DFT results

Formula	Symmetry	Method	Result	expt.
sodium bifluoride	R-3m	LDA	lowest zone-centre optic mode frequency (negative when imaginary) 169.5 cm-1	-
ZnO	F-43m	PBEsol+D3(BJ)	calculated minimum direct energy gap 0.856 eV	band gap 3.27 eV (zinc blende)